crystal & symmetry & method & result \\
\hline
Rb3CeY3Se8 & R-3m & r2SCAN+rVV10 shifted to the HSE06 gap & refractive index at 589 nm (across c) 2.60; refractive index at 589 nm (along c) 2.25 \\
monoclinic K$_4$(H$_2$P$_2$O$_7$)$_2$·H$_2$O & C2/c, No. 15 & r2SCAN shifted to the HSE06 gap & refractive index at 589 nm (nearly perpendicular to the bc plane) 1.49; refractive index at 589 nm (at 10° from c) 1.51; refractive index at 589 nm (along b) 1.52 \\
monoclinic Ca$_2$BiTaO$_6$ & P2$_1$/m, No. 11 & r2SCAN shifted to the HSE06 gap with spin–orbit coupling & refractive index at 589 nm (along b) 2.36; refractive index at 589 nm (at 29° from a) 2.41; refractive index at 589 nm (at 30° from c) 2.46 \\
triclinic RbBa$_2$CrCl$_8$ & P-1, No. 2 & r2SCAN+U+rVV10 shifted to the HSE06 gap & refractive index at 589 nm (at 30° from b) 1.80; refractive index at 589 nm (at 22° from a) 1.83; refractive index at 589 nm (at 18° from c) 1.85 \\
orthorhombic InAsS$_3$ & Pnma, No. 62 & r2SCAN+rVV10 shifted to the HSE06 gap & refractive index at 589 nm (along a) 3.23; refractive index at 589 nm (along b) 3.54; refractive index at 589 nm (along c) 3.34 \\
rhombohedral Na$_3$Tl$_3$HgBr$_8$ & R-3m, No. 166 & r2SCAN+rVV10 shifted to the HSE06 gap & refractive index at 589 nm (across c) 2.01; refractive index at 589 nm (along c) 2.09 \\
monoclinic Cs$_2$K$_3$TlCl$_6$ & C2/m, No. 12 & r2SCAN shifted to the HSE06 gap with spin–orbit coupling & refractive index at 589 nm (at 47° from c) 1.68; refractive index at 589 nm (along b) 1.68; refractive index at 589 nm (at 32° from a) 1.69 \\
C13H14BrNO3S & P-1 & r2SCAN+rVV10 shifted to the HSE06 gap & refractive index at 589 nm (nearly perpendicular to the ac plane) 1.63; refractive index at 589 nm (at 17° from a) 1.82; refractive index at 589 nm (at 9° from c) 1.94 \\
tetragonal Cs$_3$MnBr$_7$ & P4/mbm, No. 127 & r2SCAN+U+rVV10 shifted to the HSE06 gap & refractive index at 589 nm (across c) 1.58; refractive index at 589 nm (along c) 2.28 \\
C14H17N3O5 & P-1 & r2SCAN+rVV10 shifted to the HSE06 gap & refractive index at 589 nm (at 35° from c) 1.50; refractive index at 589 nm (at 32° from b) 1.90; refractive index at 589 nm (at 48° from a) 1.92 \\
AlMnCs$_2$S$_4$ & Fddd & r2SCAN+rVV10 shifted to the HSE06 gap & refractive index at 589 nm (along a) 2.33; refractive index at 589 nm (along b) 1.67; refractive index at 589 nm (along c) 2.09 \\
monoclinic CoGeOS & P2$_1$/m, No. 11 & r2SCAN+rVV10 shifted to the HSE06 gap & refractive index at 589 nm (along b) 2.82; refractive index at 589 nm (at 16° from a) 2.48; refractive index at 589 nm (at 18° from c) 2.87 \\
C5H9ClN6O2 & P21 & r2SCAN+rVV10 shifted to the HSE06 gap & refractive index at 589 nm (at 56° from c) 1.61; refractive index at 589 nm (along b) 1.81; refractive index at 589 nm (at 32° from a) 2.14 \\
Sr2SnS4 & Ama2 & r2SCAN+rVV10 shifted to the HSE06 gap & refractive index at 589 nm (along a) 2.33; refractive index at 589 nm (along b) 2.30; refractive index at 589 nm (along c) 2.38 \\
NaMnTiS3 & P-1 & r2SCAN shifted to the HSE06 gap & refractive index at 589 nm (nearly perpendicular to the bc plane) 2.43; refractive index at 589 nm (at 9° from b) 2.86; refractive index at 589 nm (nearly perpendicular to the ab plane) 3.96 \\
monoclinic CrSn(SO$_4$)$_2$ & C2/m, No. 12 & r2SCAN+U shifted to the HSE06 gap & refractive index at 589 nm (along b) 1.78; refractive index at 589 nm (at 30° from a) 1.79; refractive index at 589 nm (at 28° from c) 1.83 \\